Task: estimate the transition-state theory on optB88-vdW//r²SCAN+rVV10 result for HfCl4 adsorbed on a full inhibitor layer of diethyl sulfide (bound by Et2S → C2H5S* + C2H5*; 2.7 per nm²), less one molecule per cell, on clean W(110) (1.48 nm² periodic slab, gas held at 10 Pa) (remark: not checked against measurements; with estimated vibrations).
Answer: common logarithm of the fraction of sites occupied by the intact molecule at equilibrium at 250 °C, disregarding reactions 0.0

Task: estimate the transition-state theory on r²SCAN+rVV10 result for HfCl4 adsorbed on a full inhibitor layer of butyltrihydroxysilane (bound by Si(nBu)(OH)3 + H* → SiC4H11O2* + H2O; 2.8 per nm²) on amorphous SiO₂ surface bearing 4.1 OH groups per nm² (1.45 nm² periodic slab, gas held at 10 Pa) (remark: not checked against measurements; one patch of a glass that a learned potential made; the slab has a lower form; with estimated vibrations).
Answer: common logarithm of the fraction of sites occupied by the intact molecule at equilibrium at 250 °C, disregarding reactions 0.0

Q: What does transition-state theory on r²SCAN+rVV10 give for ethanethiol adsorbed on clean Ru(0001) (1.01 nm² periodic slab, gas held at 10 Pa)?
A: The common logarithm of the fraction of sites occupied by the intact molecule at equilibrium at 250 °C, disregarding reactions is 0.0.

Task: estimate the transition-state theory on optB88-vdW//r²SCAN+rVV10 result for H2 adsorbed on amorphous Si₃N₄ at coverages of 4.3 NH₂/nm² and 4.3 NH/nm² after conversion of one N-H* site to N-MoOF₃* by MoOF₄ with release of HF (1.16 nm² periodic slab, gas held at 10 Pa) (remark: not checked against measurements; one patch of a glass that a learned potential made; the slab has a lower form).
Answer: common logarithm of the fraction of sites occupied by the intact molecule at equilibrium at 250 °C, disregarding reactions -7.6